Calculated properties

We ran PBE+D3 on V_S⁰ (site 2 of 4) in Zn₃S₂Se (space group P3m1) (36-atom cell, from the pure elements) (remark: doubtful: it includes the strain energy of another functional's geometry) and found that its E_form is 3.87 eV.

When Mg_Cd⁰ in ordered Mg₀.₅Cd₀.₅Se (space group I4̄2d) (32-atom cell, from the pure elements) is calculated with DFT-PBEsol, the E_form is -1.31 eV.

When Si_Sn⁰ in Sn₂GeSi₃N₈ (space group Imm2) (28-atom cell, from the pure elements) is calculated with DFT-PBE, the E_form is -3.41 eV.

When V_Si⁰ (site 3 of 5) in ordered Sn₀.₃₇₅Si₀.₆₂₅ (space group R3m) (32-atom cell, Si-rich) is calculated with r²SCAN+rVV10 (remark: doubtful: it includes the strain energy of another functional's geometry), the E_form is 2.14 eV.

When V_Si⁰ (site 2 of 2) in ordered Sn₀.₂₅Si₀.₇₅O₂ (space group C2/m) (48-atom cell, from the pure elements) is calculated with rVV10 (remark: doubtful: it includes the strain energy of another functional's geometry), the E_form is 13.04 eV.

When Hᵢ⁰ in ScAl₂N₃ (space group Immm) (30-atom cell, from the pure elements) is calculated with DFT (LDA) (remark: doubtful: it includes the strain energy of another functional's geometry), the E_form is 1.97 eV.

When V_In⁰ (next to 3 N and 1 P) in In₂NP (space group R3m) (28-atom cell, from the pure elements) is calculated with MACE-MPA-0 (machine-learned potential), the E_form is 2.59 eV.

When a neutral Si vacancy (site 1 of 2) in R8 Si (space group R-3) (32-atom cell, from the pure elements) is calculated with WC, the E_form is 2.56 eV.